Simulation summary

| compound | space group | system | functional | result |
|---|---|---|---|---|
| O$_{5}$TiW | Pmn2$_{1}$ | -0.5% (001) biaxial strain | DFT-PBEsol | unit-cell parameter a 3.773 angstrom; b 3.832 angstrom; unit-cell parameter c 12.61 angstrom; D$_{calc}$ 5.678 g/cm^3; average nearest-neighbor distance 1.814 angstrom; smallest first-neighbour distance of oxygen 1.709 angstrom |
| ordered MoSe$_{0.5}$Te$_{1.5}$ | P3m1 | - | rev-vdW-DF2 | unit-cell parameter a 3.475 angstrom; unit-cell parameter c 13.79 angstrom; D$_{calc}$ 7.523 g/cm^3; average nearest-neighbor distance 2.672 angstrom; smallest first-neighbour distance of molybdenum 2.569 angstrom; maximum first-shell Mo–neighbour separation r$_{max}$ 2.731 angstrom |